First-principles data

Crystal, Space group, Case, Functional, Result
Ga21Si2As21, P1, -, r2SCANh, net spin moment 0.00 μB/atom
KNaY2ZrSb2Cl2, P4/nmm, -, DFT-r2SCAN, net spin moment 0.00 μB/atom
HfZr2 intermetallic, "P6/mmm, no. 191", (21-31) surface, DFT-r2SCAN, specific surface energy 2.09 J m⁻²
magnesium zinc indium telluride Mg3Zn8InTe12, "P1, no. 1", -, HSEsol, net spin moment 0.00 μB/atom
ScFeRh2 intermetallic, "Fm-3m, no. 225", (110) surface, DFT-r2SCAN, specific surface energy 1.75 J m⁻²
GeSb6, "R-3m, no. 166", -, r2SCAN+rVV10, cell volume per atom 27.4 A^3/atom
AgMg4V3O12, I-42d, -, DFT-r2SCAN, cell volume per atom 11.4 A^3/atom
MgAl2O4 (magnesium aluminate), "P2_1/m, no. 11", -, DFT-r2SCAN, net spin moment 0.00 μB/atom